DFT results

C4TaTi3 (Cmmm, #65); WC; density of states within about 0.2 eV of the Fermi level 0.244 states/eV per atom